Ti2NiMnO6 in R3, point defect Ti_Mn^0, supercell of 40 atoms by DFT-PBE (remark: doubtful) -> mean outward shift of the defect site's first shell of neighbours -0.116 Å, largest shift of a host atom 0.163 Å